Calculated properties

Task: estimate the CCSD(T)//ωB97X-D3(BJ) result for the gas-phase dissociative electron attachment e⁻ + GaMe(PH3) → Ga(PH3)⁻ + CH3 (remark: not checked against measurements).
Answer: thermochemical onset at 0 K 2.27 eV

Q: What does PBE0-D3(BJ)//ωB97X-D3(BJ) give for the reaction InF(NH2)(g) + e⁻ → In(NH2)⁺(g) + F(g) + 2e⁻ (remark: not checked against measurements)?
A: The thermochemical onset at 0 K is 10.92 eV.

Task: estimate the r²SCAN-D4//ωB97X-D3(BJ) result for the gas-phase dissociative electron attachment e⁻ + Ir(MeCp)(C2H4)2 → Ir(C2H4)2⁻ + MeCp (remark: not checked against measurements).
Answer: thermochemical onset at 0 K 2.73 eV

Task: estimate the PBE0-D3(BJ)//ωB97X-D3(BJ) result for the gas-phase dissociative ionization e⁻ + Si(iBu)F3 → Si(iBu)F2⁺ + F + 2 e⁻ (remark: not checked against measurements).
Answer: thermochemical onset at 0 K 13.82 eV

Q: What does CCSD(T)//ωB97X-D3(BJ) give for H⁺ fragment ion production via e⁻ + SbHCl → SbCl + H⁺ + 2e⁻ in the gas phase (remark: not checked against measurements)?
A: The thermochemical onset at 0 K is 16.08 eV.

Task: estimate the PBE0-D3(BJ)//ωB97X-D3(BJ) result for the gas-phase dissociative ionization e⁻ + tBuOH → tBu + OH⁺ + 2 e⁻ (parent molecule: tert-butanol).
Answer: thermochemical onset at 0 K 16.78 eV

Task: estimate the r²SCAN-D4//ωB97X-D3(BJ) result for the dipolar dissociation (DD) channel e⁻ + VOBr3 → O⁻ + [VBr3]⁺ + e⁻ (gas phase) (remark: not checked against measurements).
Answer: thermochemical onset at 0 K 13.18 eV

Task: estimate the PBE0-D3(BJ)//ωB97X-D3(BJ) result for the reaction TeHBr(g) + e⁻ → TeH⁺(g) + Br(g) + 2e⁻ (remark: not checked against measurements).
Answer: thermochemical onset at 0 K 11.15 eV